DFT results

rVV10 predicts that chlorothiazide (C7H6ClN3O4S2) (space group P1) (+0.5% biaxial strain in the (001) plane) (remark: doubtful: the k-points may have missed a band edge, or a crossing of bands) has an electron effective mass of 4.22 m_e.

r2SCAN predicts that Mg2Zn5O7 (space group Imm2) (Imm2 order with 29% unlike pairs) has an electron effective mass of 0.26 m_e.

r²SCAN+rVV10 predicts that LaMnO6Sb (space group P312) has an electron effective mass of 1.31 m_e.

vdW-DF-C09 predicts that CrKLiO4 (space group I-4) (+2% biaxial strain in the (001) plane) (remark: doubtful) has an electron effective mass of 5.39 m_e.